WC gives CaIn2Te4 (space group I4/m) a conduction-band effective mass of 0.31 m_e.
vdW-DF3-opt2 predicts that Hf3SeTe2 (space group R32) (remark: without LO-TO splitting) has a top zone-centre optical mode of 198 cm^-1.
DFT-PBEsol gives chalcopyrite ZnSiAs2 (space group I-42d) (at 1.5 GPa) an average volume per atom of 20.9 Å³/atom.
DFT-r2SCAN gives TeZr5 (space group C2/m) an average volume per atom of 22.9 Å³/atom.